Calculated properties

a free pair of neutral zirconium and barium atoms (lowest electronic state located, positive if the negative end points away from Ba) was studied in scalar-relativistic r²SCAN, where its dipole moment at R = 1.4 Å equals 0.53 D, its dipole moment at R = 1.5 Å equals 0.69 D, its dipole moment at R = 1.6 Å equals 0.77 D, its dipole moment at R = 1.8 Å equals 1.13 D, its dipole moment at R = 2 Å equals 1.85 D and its dipole moment at R = 2.2 Å equals 4.48 D.
Within PBE0-D3(BJ), gaseous Nb(CH3)3Cl2 is found to have a molecular dipole of 0.04 D, an energy of the highest occupied molecular orbital (HOMO) of -8.29 eV, a calculated ε_LUMO − ε_HOMO of 5.45 eV, a zero-point vibrational energy of 283.8 kJ mol⁻¹ and a S°(298 K) of 427 J/(mol K).
Within PBE0-D3(BJ), gaseous AsMe2(iPr) is found to have a permanent electric dipole moment of 1.06 D, a HOMO eigenvalue of -6.43 eV, a calculated energy difference between the LUMO and the HOMO of 6.27 eV, a ZPVE of 440.1 kJ mol⁻¹, a S°(298 K) of 398 J/(mol K) and a harmonic vibrational frequency of the most intense IR band of 3033 1/cm.
Within PBE0-D3(BJ), gaseous AsMe2 is found to have a permanent electric dipole moment of 1.13 D, a HOMO eigenvalue of -5.79 eV, a calculated energy difference between the LUMO and the HOMO of 3.56 eV, a ZPVE of 190.6 kJ mol⁻¹, a S°(298 K) of 309 J/(mol K) and a harmonic vibrational frequency of the most intense IR band of 589 1/cm.
Within scalar-relativistic r²SCAN, a free pair of neutral lithium and vanadium atoms (lowest electronic state located, positive if the negative end points away from V) is found to have a dipole moment at R = 0.7 Å of 2.87 D, a dipole moment at R = 0.8 Å of 2.78 D, a dipole moment at R = 0.9 Å of 2.45 D, a dipole moment at R = 1 Å of 2.00 D, a dipole moment at R = 1.1 Å of 1.78 D and a dipole moment at R = 1.2 Å of 1.39 D.
an isolated pair of neutral C and Sc atoms (lowest electronic state found, positive if the Sc end is positive) was studied in scalar-relativistic r²SCAN, where its dipole moment at R = 0.1 Å equals 2.15 D, its dipole moment at R = 0.125 Å equals 1.85 D, its dipole moment at R = 0.15 Å equals 2.59 D, its dipole moment at R = 0.2 Å equals 1.20 D, its dipole moment at R = 0.25 Å equals 3.19 D and its dipole moment at R = 0.3 Å equals 2.66 D.
Within scalar-relativistic r²SCAN, a free pair of neutral boron and nickel atoms (lowest electronic state located, positive if the negative end points away from Ni) is found to have a dipole moment at R = 0.35 Å of -0.32 D, a dipole moment at R = 0.4 Å of -0.64 D, a dipole moment at R = 0.45 Å of -0.98 D, a dipole moment at R = 0.5 Å of -1.26 D, a dipole moment at R = 0.6 Å of -1.73 D and a dipole moment at R = 0.7 Å of -0.53 D.
gaseous Mo(C8H11N)(CO)3 (C8H11N has SMILES CN(C)c1ccccc1) (from the crystal with space group P-1, 4 formula units per primitive cell, hypothetical packing copied from the Cr analogue) was studied in rev-vdW-DF2, where its permanent electric dipole moment (μ) equals 7.86 D and its average molybdenum–carbon bond length equals 2.250 Å.
Within PBE0-D3(BJ), gaseous cyclo[CH2CH2CH2CH2CH2CH2CHCH] is found to have a molecular dipole of 0.42 D, an energy of the highest occupied molecular orbital (HOMO) of -6.84 eV, a calculated ε_LUMO − ε_HOMO of 6.67 eV, a zero-point vibrational energy of 536.9 kJ mol⁻¹ and a S°(298 K) of 362 J/(mol K).
Within ωB97X-D3(BJ), gaseous Pt(SiCl3)Cl(CO)2 is found to have a net dipole moment of 1.18 D.
gaseous NiBr was studied in PBE0-D3(BJ), where its permanent electric dipole moment equals 4.56 D, its HOMO eigenvalue equals -6.71 eV, its calculated energy difference between the LUMO and the HOMO equals 3.74 eV, its ZPVE equals 1.9 kJ mol⁻¹, its S°(298 K) equals 253 J/(mol K) and its harmonic vibrational frequency of the most intense IR band equals 322 1/cm.
Within ωB97M-V without VV10//ωB97X-D3(BJ), gaseous ZnMe(NCO) (name: (isocyanato)(methyl)zinc) is found to have a net dipole moment of 4.04 D.
gaseous Al(CH3)2F was studied in ωB97X-D3(BJ), where its net dipole moment equals 1.97 D.
gaseous ScCl3(NMe3) was studied in PBE0-D3(BJ), where its permanent electric dipole moment equals 6.17 D, its HOMO eigenvalue equals -8.54 eV, its calculated energy difference between the LUMO and the HOMO equals 7.13 eV, its ZPVE equals 333.8 kJ mol⁻¹, its S°(298 K) equals 452 J/(mol K) and its harmonic vibrational frequency of the most intense IR band equals 447 1/cm.
Within scalar-relativistic r²SCAN, an isolated pair of neutral Ne and Ga atoms (lowest electronic state found, positive if the Ga end is positive) is found to have a dipole moment at R = 0.15 Å of -5.37 D, a dipole moment at R = 0.2 Å of -5.02 D, a dipole moment at R = 0.25 Å of -1.13 D, a dipole moment at R = 0.3 Å of -1.72 D, a dipole moment at R = 0.35 Å of -0.98 D and a dipole moment at R = 0.4 Å of 0.01 D.
Within PBE0-D3(BJ), gaseous Pd(dmap)2 (dmap: 1-dimethylamino-2-propoxo) is found to have a permanent electric dipole moment of 0.55 D, a HOMO eigenvalue of -5.19 eV, a calculated energy difference between the LUMO and the HOMO of 4.83 eV, a ZPVE of 910.6 kJ mol⁻¹, a S°(298 K) of 551 J/(mol K) and a harmonic vibrational frequency of the most intense IR band of 3015 1/cm.
Within scalar-relativistic r²SCAN, an isolated pair of neutral Zr and Sn atoms (lowest electronic state found, positive if the Sn end is positive) is found to have a dipole moment at R = 0.3 Å of -1.25 D, a dipole moment at R = 0.35 Å of -3.04 D, a dipole moment at R = 0.4 Å of 0.75 D, a dipole moment at R = 0.45 Å of -1.20 D, a dipole moment at R = 0.5 Å of -3.72 D and a dipole moment at R = 0.6 Å of -4.63 D.
Within rev-vdW-DF2, gaseous Hf(C4H9Se)2(C5H5)2 (C4H9Se has SMILES CC(C)(C)[Se-]) (from the crystal with space group P41212, 4 formula units per primitive cell, hypothetical packing copied from the Zr analogue) is found to have a permanent electric dipole moment (μ) of 1.80 D, a harmonic wavenumber of the lowest-frequency vibrational mode of 26 1/cm, an average hafnium–selenium bond length of 2.619 Å and an average hafnium–carbon bond length of 2.505 Å.
Within PBE0-D3(BJ), gaseous ZnMe(O2CH) is found to have a permanent electric dipole moment of 0.24 D, a HOMO eigenvalue of -8.15 eV, a calculated energy difference between the LUMO and the HOMO of 7.64 eV, a ZPVE of 154.9 kJ mol⁻¹, a S°(298 K) of 345 J/(mol K) and a harmonic vibrational frequency of the most intense IR band of 1626 1/cm.
gaseous Hf(N(SiH3)2)(CH3O)3 was studied in ωB97X-D3(BJ), where its net dipole moment equals 2.13 D.
gaseous AsCl2Br (name: bromodichloroarsine) was studied in ωB97M-V without VV10//ωB97X-D3(BJ), where its net dipole moment equals 1.52 D.
gaseous GaMe3(PMe3) was studied in PBE0-D3(BJ), where its permanent electric dipole moment equals 5.08 D, its HOMO eigenvalue equals -6.62 eV, its calculated energy difference between the LUMO and the HOMO equals 6.15 eV, its ZPVE equals 580.1 kJ mol⁻¹, its S°(298 K) equals 522 J/(mol K) and its harmonic vibrational frequency of the most intense IR band equals 737 1/cm.
a free pair of neutral nitrogen and argon atoms (lowest electronic state located, positive if the negative end points away from Ar) was studied in scalar-relativistic r²SCAN, where its dipole moment at R = 0.8 Å equals -0.36 D, its dipole moment at R = 0.9 Å equals 0.53 D, its dipole moment at R = 1 Å equals 1.39 D, its dipole moment at R = 1.1 Å equals 2.11 D, its dipole moment at R = 1.2 Å equals 2.64 D and its dipole moment at R = 1.3 Å equals 2.96 D.
Within scalar-relativistic r²SCAN, an isolated pair of neutral P and Ar atoms (lowest electronic state found, positive if the Ar end is positive) is found to have a dipole moment at R = 1 Å of 3.14 D, a dipole moment at R = 1.1 Å of 3.31 D, a dipole moment at R = 1.2 Å of 3.49 D, a dipole moment at R = 1.3 Å of 3.64 D, a dipole moment at R = 1.4 Å of 3.73 D and a dipole moment at R = 1.5 Å of 3.75 D.